HgFeF$_{6}$ (space group P$\bar{1}$) by HSE06 hybrid DFT => calculated minimum vertical gap between the valence and conduction bands 2.36 eV, bandgap calculated with spin–orbit coupling (SOC) 2.17 eV
NaNpO(PO$_{4}$) (space group C2/c) by r2SCAN meta-GGA => E above hull 21 meV per atom, E$_{coh}$ 5.76 eV per atom, mass density 5.34 g/cc, ΔE$_{f}$ with SOC -2.884 eV per atom